Simulation summary

According to HSE, ordered Cd0.75Mg0.25Se0.5S0.5 (R3m, No. 160) (4 + 4 superlattice) has a crystallographic density D_x of 4.568 g/cm3, an average nearest-neighbor distance of 2.562 angstrom, a cell length a of 4.217 angstrom, a lattice parameter c of 82.66 angstrom, a S–neighbour distance averaged over the 4 closest atoms of 2.550 angstrom and a Se–neighbour distance averaged over the 4 closest atoms of 2.618 angstrom.
According to GFN1-xTB (tight binding), Bi4 S1 Te2 (R-3m, No. 166) (remark: doubtful: it relaxed to a cell whose proportions differ from the given one's by over 8%) has a volume of 28.9 Å3/atom.
At the rVV10 level, an atomically thin sheet of Cl1 Er1 H1 (two layers, turned 180°, Cl over Cl) shows a DOS near E_F (about ±0.2 eV) of 2.433 states/eV per atom, a spin polarization near E_F of -93.78 %, a highest spin magnetic moment among all atomic sites of 2.540 Bohr magnetons and an interlayer binding energy E_b of the two sheets of 0.177 J/m2.
At the GGA-PBEsol level, ordered Hf0.5Ti0.5CoPdIn (P4/nmm, No. 129) (2 + 2 superlattice) shows a crystallographic density D_x of 10.68 g/cm3, an average nearest-neighbor distance of 2.647 angstrom, a cell length a of 4.265 angstrom, a lattice parameter c of 13.45 angstrom, a Hf–neighbour distance averaged over the 13 closest atoms of 2.866 angstrom and a Ti–neighbour distance averaged over the 13 closest atoms of 2.813 angstrom.
According to HISS, ZrNbMo2Ge2 (zirconium niobium molybdenum germanide) (Pmn21, No. 31) has a volume of 16.4 Å3/atom.
At the SevenNet-0 (machine-learned potential) level, CaMnO2 (calcium manganese oxide) (P4/mmm, No. 123) (1 + 1 superlattice) (remark: not the ground state) shows a volume of 12.8 Å3/atom.
At the rMS-RPBEl level, the Ru-Pt-Cu-Al compound RuPtCuAl3 (Cmmm, No. 65) (2 + 2 superlattice) (remark: doubtful: it includes the strain energy of another functional's geometry) shows a formation energy per atom of -0.72 eV/atom.
According to r2SCAN+D3(BJ), ordered ZrSnS2.5SeTe0.5 (P3m1, No. 156) (2 + 2 superlattice) has a volume of 24.8 Å3/atom.
At the PET-OMat-S (machine-learned potential) level, the Ir-Rh-Co compound IrRhCo8 (P21/m, No. 11) (2 + 2 superlattice) shows a formation energy per atom of 0.04 eV/atom.
According to r²SCAN, ordered NiPdGe0.5Si0.5 (P4mm, No. 99) (1 + 1 superlattice) has a volume of 14.3 Å3/atom.
At the PBEsol+D3 level, an atomically thin sheet of CdBr2 (cadmium bromide) (two layers, parallel, Br over a deeper Br) shows an EA of 4.35 eV.
At the HSE level, an atomically thin sheet of Mn2Ga2Se5 (manganese gallium selenide) (two layers, turned 180°, Se over a deeper Se) (remark: doubtful) shows an EA of 4.05 eV.
According to PET-OMat-S (machine-learned potential), Sc2TeSe (R3m) has a volume of 22.9 Å3/atom.
At the BEEF-vdW level, Hf4MnFe3 (P4/mmm) (remark: doubtful: it includes the strain energy of another functional's geometry) shows a formation energy per atom of -0.28 eV/atom.
According to HSE, ordered Zr0.5Ti0.5SiO4 (I-4m2, No. 119) (1 + 1 superlattice) has a theoretical bandgap energy of 4.27 eV.
According to r²SCAN, ordered LaPdGa2Si0.5Ge0.5 (Pmm2, No. 25) (1 + 1 superlattice) has a volume of 19.3 Å3/atom.
According to r²SCAN, the Zr-Nb-Al compound ZrNbAl (P4/nmm, No. 129) has a theoretical bandgap energy of 0.00 eV.
At the PBEsol+DMFT level, the V-Cr compound VCr2 (I4/mmm, No. 139) shows a largest persistent d-electron local moment in the paramagnet of 0.100 Bohr magnetons, an instantaneous d-shell moment (maximum over sites) of 1.933 Bohr magnetons and a mass enhancement factor of 1.207.
According to mBEEF, TiCo2As2 (titanium cobalt arsenide) (P-3m1, No. 164) (remark: doubtful: the average over energy may be far from the value at the Fermi level itself, and can even change the other way) has a DOS near E_F (about ±0.4 eV) of 0.755 states/eV per atom.
At the PET-MAD-S 1.6 (machine-learned potential) level, C1 Hf2 N2 Zr2 (I-4m2, No. 119) (1 + 1 superlattice) shows a shear modulus (VRH average) of 138.1 GPa, an E_Hill of 331.0 GPa, an elastic tensor component C11 of 390.2 GPa, an elastic tensor component C12 of 72.08 GPa, an elastic tensor component C13 of 81.83 GPa and an elastic tensor component C33 of 394.4 GPa.
According to r2SCAN+D4, an atomically thin sheet of GaSe (gallium selenide) (two layers, parallel, Se over a deeper Se) has an EA of 3.83 eV.
According to MGGAC, Ba2 Bi1 Cu1 Pt1 Sb1 (P-6m2, No. 187) (1 + 1 superlattice) has a DOS near E_F (about ±0.4 eV) of 0.303 states/eV per atom.
At the r²SCAN level, D022 niobium trialuminide (I4/mmm, No. 139) shows a formation energy per atom of -0.49 eV/atom.
According to PBEsol+D3(BJ), an atomically thin sheet of ordered GaTe0.5Se0.5 (remark: doubtful) has an EA of 3.70 eV.